Calculated properties

HCHO* → HCO* + H* on Rh(111) already carrying 9.9 × 10¹⁴ CO/cm², 1.01 nm² surface supercell
functional: rev-vdW-DF2
remark: the barrier may be too high, as the path starts above the reactants' lowest state
C–H distance in the transition state, breaking bond: 1.51 Å
transition-state imaginary-mode wavenumber with immobile slab atoms, sign dropped: 536 cm⁻¹
net adsorbate charge at the transition state from Bader analysis: -0.21 e
zero-point energy contribution to the forward activation barrier: -0.13 eV